Simulation summary

GeSi6C7 (R3m) / GFN1-xTB (tight binding) / average electron effective mass 0.64 m₀
hexagonal WP (P-6m2, hexagonal) / DFT (r2SCAN) / elastic stiffness constant C13 173.8 GPa / elastic stiffness constant C33 557.0 GPa / elastic stiffness constant C44 186.4 GPa / Poisson's ratio νH in the Hill approximation 0.244 / polycrystalline longitudinal sound velocity 6.129 km/s / transverse wave speed cT in a polycrystalline solid 3.566 km/s
rock-salt AgBr (Fm-3m, cubic), under biaxial strain of +1% in the (111) plane / WC / average electron effective mass 0.18 m₀; vs measured: unstrained AgBr (Fm-3m): electron mass 0.29 m_e (polaron)
cubic AuCd2 (Fm-3m, cubic) / DFT-PBE / density of states within about 0.2 eV of the Fermi energy 0.410 states/eV per atom / average electron speed at the Fermi level 10.87 10⁵ m/s
orthorhombic In2AlAs3 (C222_1, orthorhombic) / DFT-PBE (remark: doubtful: it includes the strain energy of another functional's geometry) / energy per atom referenced to the I-4m2 atomic arrangement -9.097 meV per atom
trigonal ordered Ga0.5Al0.5N (P3m1, trigonal), under biaxial strain of -1% in the (0001) plane / DFT-PBE / average electron effective mass 0.23 m₀
Si, nanosheet / revPBE+D3(BJ) / E_vac − EF 4.66 eV
tetragonal Al4As3PO16 (I-4, tetragonal), under uniaxial strain of -1.5% in the [001] direction / PET-MAD-S 1.6 (machine-learned potential) / V/N 16.2 Å3/atom